Simulation summary

amorphous phase of In-Ga-Zn-O with 3:1:2 cation stoichiometry, O atom (bonded to 1 In, 1 Ga and 1 Zn; 3.15 Å from the defect) at interstitial H (charge -1; as a hydroxyl; nearest metals Zn at 2.4 Å, Zn at 2.5 Å, Ga at 2.9 Å, Ga at 3.2 Å and In at 3.3 Å)
functional: LAK on r2SCAN geometries
remark: such values missed their lab check; a learned potential made the glass; it may ionize in a larger cell; metals trap two of the electrons, and in HSE06 such forms are almost never as stable as charge +1; includes a lasting rearrangement of the glass
C_Q(¹⁷O): 4.87 MHz

reaction Ni(iPr-dad)2* → Ni(iPr-dad)* + iPr-dad* on Ni(111), iPr-dad: 1,4-diisopropyl-1,4-diazabutadiene
functional: RPBE//rev-vdW-DF2
remark: the barrier may be far too high, as the path may not begin at the reactant's lowest pose; DFT didn't follow the whole path; the reactant is unbound in this method, so this means little
transition-state energy relative to the adsorbed reactant: 1.22 eV

splitting of surface-bound SiH2Cl2 into adsorbed SiHCl2 and one hydrogen adatom on the silicon-terminated (111) face of CoSi2 precovered with 5.4 cobalt atoms per square nanometer, slab cell with a surface area of 1.12 nm²
functional: harmonic transition-state theory on rev-vdW-DF2
remark: this method missed its lab check on clean surfaces' barriers; an adsorbed state may be short-lived; it may split as it lands
log10 kf(200 °C) in s⁻¹: 12.8
log10 kf(300 °C) in s⁻¹: 12.8
log10 kf(400 °C) in s⁻¹: 12.9

AlH2(CH3O) adsorbed on Al-terminated D023-ZrAl3(110)
functional: rev-vdW-DF2
carbon–oxygen bond length in the adsorbate: 1.44 Å
r_max(Al–H), adsorbate-internal bonds: 1.84 Å

bare (110) surface of rutile GeO2, reaction Ge* + SiCl4(g) → [1 Si in Ge's place]* + GeCl4(g) at a top Ge atom (originally bonded to 5 O), 1.43 nm² slab cell
functional: HSE06-D3(BJ)//r2SCAN+rVV10
remark: not checked against measurements; sensitive to the slab's thickness
reaction energy of the conversion: -1.12 eV

aqueous Ge(OH)3-OGe(OH)3 + OH⁻ reaction (Ge–O cleavage, GeO2 cluster model), no additional explicit H2O molecules, 1 mol/L etchant, associative route
functional: ωB97M-V/SMD//B3LYP-D4
remark: this method missed its lab check; with so few waters the barrier may be far off
Gibbs free energy of activation ΔG‡ at 25 °C for the greatest climb from the reactants or any previously reached minimum: 33.5 kJ/mol
log10 k (Eyring, per bond, k in s⁻¹, 25 °C, 1 M etchant): 6.9

one added water molecule (whole or as two hydroxyls) in amorphous In-Ga-Zn oxide (In:Ga:Zn = 1:1:2), at a site beside a void where it rests at charge 0 as two hydroxyls, with O bonded to Zn at 2.06 Å, Zn at 2.08 Å, In at 2.18 Å, and O bonded to Ga at 1.90 Å, Zn at 2.07 Å
functional: HSE06
remark: a learned potential made the glass; not checked against measurements, and a related check on crystals missed; one site in one model; includes a lasting rearrangement of the glass
reaction energy for dissociation of the molecule into two hydroxyls: -0.62 eV

Rh(100) slab, initially bare, with I surface coverage of 0.9 atoms per square nanometre, 1.15 nm² slab cell
functional: r2SCAN+rVV10
remark: its electronic state is in doubt
avg. Bader partial charge prior to modification, surface Rh binding 1 added I: -0.04 e
mean net atomic charge (Bader) after modification, surface Rh with 1 added I neighbours: -0.02 e
mean d(Rh–Rh) of intact back bonds, pre-modification, surface Rh receiving 1 added I: 2.650 Å
mean bond distance from surface Rh carrying 1 added I to its back-bonded Rh neighbours, intact bonds, after modification: 2.677 Å

bixbyite In2O3 in Ia-3, Ga on In's site next to a vacancy of O, in its lowest form at each charge
functional: HSE06
remark: not checked against measurements
algebraically smallest eigenvalue of Pij, the elastic dipole tensor, in the +2 charge state with EF at the valence-band edge (positive if the crystal expands): -7.9 eV
P2 (principal elastic dipole components ordered P1 ≤ P2 ≤ P3, positive = expansive), q = +2, EF = E_VBM: -4.2 eV
highest elastic dipole principal value for the defect with charge +2, Fermi level at the top of the valence band (expansion positive): -3.1 eV

clausthalite (PbSe), Al_i defect
functional: DD-RSH-CAM + a hydrogenic model with r2SCAN's band mass
remark: a lower state may be missing; spin-orbit coupling matters here, and is left out; this method missed its lab check
ε(3+/2+) − Ev: 0.54 eV
Ec − ε(3+/2+): 0.00 eV
ε(2+/+) − Ev: 0.54 eV
Ec − ε(2+/+): 0.00 eV
ε(+/0) − Ev: 0.54 eV
donor ionization energy (+/0): 0.00 eV

amorphous In-Ga-Zn oxide (In:Ga:Zn = 1:4:1), O atom (bonded to 1 In and 2 Ga; 2.74 Å from the defect) at interstitial H (charge -1; as H on metal; nearest metals Zn at 1.7 Å, In at 1.8 Å, Ga at 2.8 Å, Ga at 2.9 Å and Ga at 3.4 Å)
functional: r2SCAN
remark: such values missed their lab check; a learned potential made the glass; usually not the lowest form at this charge
C_Q(¹⁷O): 5.03 MHz
asymmetry parameter η of the electric field gradient tensor: 0.35

solid Zr(C12H24N3)2Cl2 (C12H24N3 has SMILES CC(C)N=C([N-]C(C)C)N1CCCCC1), molecular crystal, SG P-1, 2 f.u./primitive cell, hypothetical packing modeled on the Ti analog
functional: PBE0-D4//rev-vdW-DF2
remark: the same calculation in rev-vdW-DF2 missed its lab check on differences between like compounds
ΔE_sub (static, no vibrations): 150.3 kJ/mol
enthalpy of sublimation at 298 K, estimated as the static sublimation energy minus 2RT: 145.3 kJ/mol
D4 vdW part of the vibrationless sublimation energy: 158.8 kJ/mol

amorphous Ga-Zn oxide (Ga:Zn = 1:1), O atom (bonded to 1 Ga and 2 Zn at 1.81 to 1.98 Å) (the lower in coupling of 2 such), defect-free, quenched sample 5
functional: LAK on r2SCAN geometries
remark: such values missed their lab check; a learned potential made the glass
C_Q(¹⁷O): 4.36 MHz

gas-phase ligand exchange Rh(C2H4)2(acac) + SiH2Cl2 → Rh(C2H4)2Cl + SiH2ClOC(CH3)(CHC(CH3)(O)), acac: acetylacetonate
functional: ωB97M-V//ωB97X-D3(BJ)
remark: not checked against measurements; the saddle lies below the separated products
activation enthalpy at 298 K relative to the separated reactants on the singlet surface: 54.7 kJ/mol

Ru2Al3 in I4/mmm, Mn_Al defect, lowest-energy inequivalent site
functional: PBEsol on r2SCAN geometries
remark: not checked against measurements
solution energy of Mn relative to bulk Mn and bulk Al: 1.30 eV

(CH3)3CNH2 adsorbate on Ru(0001) predosed with 0.6 p-cymene per square nanometre, 1.59 nm² cell, cymene: p-cymene
functional: rev-vdW-DF2
total net Bader charge summed over the adsorbate atoms: 0.08 e
work function change upon adsorption, ΔΦ: -0.55 eV
highest harmonic vibrational frequency of the adsorbate: 3325 cm⁻¹

monoclinic HfO2, C_O–Cu_i center, charge 0, spin 1/2, on the O site with 4 Hf at a mean 2.20 Å, about C1 symmetry, nucleus: Hf with 6 O at 2.04 to 2.25 Å and 1 C at 2.33 Å, 2.33 Å from the atom with the most spin
functional: DD-PBE0 on HSE06 geometries
net spin within the atom's Voronoi cell: 0.076 electrons

a Si dangling bond (backed by three C) near the interface of SiO2 on the polar faces of 4H-SiC, 0.8 Å into the 4H-SiC from interface 1, the Si face, (0001), of 4H-SiC against SiO2, total charge 0, reaction: Si• + H2S → Si-SH + H
functional: r2SCAN
remark: one path at one site in one model; the end is hardly a minimum; more than one step, with one saddle converged; not checked against measurements
activation energy of the reverse reaction: 0.02 eV

α-cristobalite SiO2(101) surface with 4.9 single silanol groups per nm², band of the antisymmetric Mo-Cl stretch of Cl bonded to Mo (one mode per cell) at the reacting site after the step O-MoCl4* + AlEt3 → O-MoEtCl3* + AlEt2Cl (earlier: MoCl5 binds at O-H and loses Cl as HCl), 1.6 nm² per periodic cell
functional: r2SCAN+rVV10
remark: not checked against measurements; the product may have lower forms; less sure, as it couples to atoms that were held
IR intensity per cell from the dynamic dipole normal to the surface: 7.0 km/mol

interstitial O in non-crystalline In-Zn oxide of metal ratio In:Zn = 2:1, where, in charge state 0, a peroxide bond joins an O with 2.21 and 2.37 Å bonds to In and an O with 2.18 and 2.18 Å bonds to In, EF at the conduction band bottom, referenced to half the energy of O2
functional: r2SCAN
remark: a learned potential made the glass; not checked against measurements, and a related check on crystals missed; one site in one model; includes a lasting rearrangement of the glass
energy of formation for charge state 0: 0.42 eV
energy of formation for charge state -2: -0.42 eV

HF2⁻ attack cleaving the Si–O bond of Si(CH3)2–O in the cyclic cluster Si(CH3)2O(SiH2O)3 modelling a low-k organosilicate, in aqueous solution, 3 additional explicit water molecules, 1 M etchant, associative mechanism
functional: ωB97M-V/SMD//B3LYP-D4
remark: this method missed its lab check
electronic energy of the pre-reaction complex with respect to the separated reactants: -31.3 kJ/mol
electronic energy of the first transition state (Si-F bond formation) relative to the separated reactants: 4.2 kJ/mol
electronic energy of the adduct intermediate relative to the separated reactants: -0.5 kJ/mol
relative electronic energy of transition state 2 (Si-O scission and H transfer, separated reactants as zero): -0.5 kJ/mol
electronic energy of the product complex relative to the isolated reactants: -38.2 kJ/mol

amorphous-phase Na2Si2O5, reaction Si-O + HF → Si-F + H-O of one molecule with one Si-O bond, one representative site, d(Si–O) = 1.64 Å, ∠Si–O–Si = 130°, attacked Si bound to 4 O, leaving O to 2 Si
functional: PBE0-D3(BJ) on r2SCAN+rVV10 geometries
remark: the same calculation in r2SCAN+rVV10 missed its lab check on reaction energies; a learned potential made the glass; other bonds change too; the search is unsure in glasses with a metal
energy of reaction from the separated gas molecule and glass, negative when energetically favored: 0.33 eV

Si(100)-(2×1) with one NH2 and one H coadsorbed on each dimer in a non-alternating arrangement along the row, C atom (bonded to 3 H and C; one of 3 alike) of intact adsorbed AlEt3, adsorbed at a surface density of 0.85 × 10¹⁴ per cm²
functional: HSE06 ΔSCF on r2SCAN+rVV10 geometries
remark: not checked against measurements
C 1s XPS chemical shift vs. C bonded to 3 H and one C in gaseous triethylaluminium: -1.82 eV

[Ga(C4H13N3)(H2O)3]³⁺ complex in water, octahedral, singlet, ligand bound by 3 amine N; ligand, in any protonation state: diethylenetriamine
functional: B3LYP-D4/C-PCM with no outer waters
shortest bond length from Ga to the ligand's amine N: 2.045 Å
longest Ga–N bond to the ligand's amino group: 2.075 Å
length of the shortest Ga–OH₂ bond: 2.034 Å
maximum Ga–O(water) bond length: 2.072 Å

CuAl2 in I4/mcm, freestanding (101) thin film (t = 1.12 nm), 18 atomic layers, Al termination top and bottom, bulk-truncated d12(Al–Cu) = 0.34 Å, ordered O adatoms (4.3 nm⁻²) on the top face only, 300 K, I ∥ [1-1-1], site-projected within atomic spheres
functional: r2SCAN
layer-resolved ballistic conductance fraction (layer 12 from the top, Al plane): 3.9 %
layer-resolved ballistic conductance fraction (layer 13 from the top, Al plane): 3.6 %
layer-resolved ballistic conductance fraction (layer 14 from the top, Cu plane): 8.9 %
layer-resolved ballistic conductance fraction (layer 15 from the top, Al plane): 3.1 %
layer-resolved ballistic conductance fraction (layer 16 from the top, Al plane): 3.6 %
layer-resolved ballistic conductance fraction (layer 17 from the top, Cu plane): 8.8 %

third intermediate in the aqueous cleavage of the Si-N bond of Si(NH2)(OH)2-NH2 (a cluster model of silicon nitride) by OH⁻ with N(CH3)4⁺, 3 further explicit waters, etchant at 1 mol/L, its parts already together, associative path; at this point: adduct
functional: ωB97M-V/SMD//B3LYP-D4
Wiberg bond index of the Si–N bond to the leaving group: 0.36
charge of the central Si in Knizia's intrinsic atomic orbital scheme: 1.81 e
IAO charge on the leaving N: -0.76 e

zinc-blende GaAs, Zr_Ga defect, charge 0, spin 1/2, about D2 symmetry, nucleus: As with 4 Ga at 2.44 to 2.46 Å, 6.2 Å from the atom with the most spin, mean of 4 alike
functional: DD-PBE0 on HSE06 geometries
remark: the isotropic part lacks core polarization
⁷⁵As isotropic hyperfine coupling constant a_iso: 8.92 MHz
⁷⁵As dipolar hyperfine coupling A_dip (A∥ = A_iso + 2A_dip): 0.73 MHz

monoclinic ZrO2(-111), hydroxylated with 2.3 nm⁻² terminal OH, 2.3 nm⁻² bridging OH and 2.3 nm⁻² H2O, reaction O-H* + AlMe2(OiPr) → O-AlMe(OiPr)* + CH4 (first ligand exchange), in-plane supercell area 1.33 nm²
functional: RPBE//r2SCAN+rVV10
remark: not checked against measurements
energy of the separated products relative to the separated reactants: -2.45 eV
reaction energy for the lowest-energy site found, between separated reactants and separated products: -2.35 eV
ΔE_rxn from the separated reactants to the adsorbed products, prior to desorption: -2.27 eV
desorption energy of the gaseous product: -0.18 eV

the gas-phase protolysis Hf(CH3O)Cl3 + CH3OH → Hf(CH3O)2Cl2 + HCl
functional: transition-state theory with Eckart tunneling on PW6B95-D3(BJ)//ωB97X-D3(BJ)
remark: the same calculation in ωB97M-V missed its lab check on rates
log10 of the high-pressure-limit rate constant (cm³ molecule⁻¹ s⁻¹) at 100 °C: -15.7
log10 of the high-pressure-limit rate constant (cm³ molecule⁻¹ s⁻¹) at 200 °C: -15.4
log10 of the high-pressure-limit rate constant (cm³ molecule⁻¹ s⁻¹) at 300 °C: -15.1
log10 of the high-pressure-limit rate constant (cm³ molecule⁻¹ s⁻¹) at 400 °C: -14.9

the product complex of the gas-phase silylation In(CH3)3 + Si2Cl6 → In(SiCl3)(CH3)2 + SiCl3CH3, singlet
functional: ωB97M-V//ωB97X-D3(BJ)
remark: not checked against measurements
enthalpy relative to the separated reactants at 298 K: -114.8 kJ/mol

PbTiO3 crystallized in a perovskite lattice, (110) film at -2% biaxial strain, space group Pm, pseudocubic axes a ≤ b, single domain at 0 K and fixed strain
functional: LDA
remark: the same calculation in r2SCAN+rVV10 missed its lab check; the cell is polar, so this may be a frozen ferroelectric's response; one mode may be slightly unstable
mean static relative permittivity: 149
static out-of-plane permittivity: 43.5
total (electronic + ionic) dielectric constant along a: 130
static permittivity in the b direction: 94.7
static dielectric tensor component εcc: 221

the aqueous equilibrium [Bi(C2H8NO)(OH)(H2O)5]³⁺ + C2H7NO ⇌ [Bi(C2H6NO)(C2H8NO)(H2O)4]³⁺ + 2 H2O, ligand, in any protonation state: ethanolamine
functional: r2SCAN-D4/SMD//B3LYP-D4 with no outer waters
remark: the same calculation in ωB97M-V/SMD missed its lab check; the method's mean absolute error on like measurements is 10.1 log units
log10 of the complex formation constant at 25 °C: 9.0